Computed values

Task: estimate the HSE06 result for a Si_Al center in Ga₇AlAs₈ (F4̄3m, cubic) (remark: further charges may be stable).
Answer: transition level above valence band (+1/0) 1.46 eV and transition level below conduction band (+1/0) 0.00 eV

Q: What does HSE06 give for Ag vacancy in BaLaAgSe2S (Cmcm)?
A: The transition level above valence band (+1/-1) is 0.59 eV and the transition level below conduction band (+1/-1) is 1.72 eV.